{"compound": "ZrIr3(100) on a WSi2(001) substrate", "method": "r2SCAN+rVV10", "W_sep [J/m²]": 5.90, "smallest cross-interface atomic separation [Å]": 2.25, "V_CPD [eV]": 0.51}
{"compound": "SrTe(100) with a Ta(100) overlayer", "method": "r2SCAN+rVV10 with HSE06 band edges", "remark": "this method failed a lab check: a barrier's change between two metals on one substrate", "φBn [eV]": 0.05, "φBp [eV]": 2.15}
{"compound": "Fm-3m Cu(111) on P-3m1 BaMg2P2(0001)", "method": "r2SCAN+rVV10 with HSE06 band edges", "remark": "this method failed a lab check: a barrier's change between two metals on one substrate", "φBn [eV]": 0.35, "φBp [eV]": 1.40}
{"compound": "1L-PtSSe/1L-W0.25Mo0.75Se2", "method": "HSE06 with r2SCAN's spin-orbit shift", "calculated band gap Eg of W0.25Mo0.75Se2 [eV]": 1.776, "calculated band gap Eg of PtSSe [eV]": 2.111}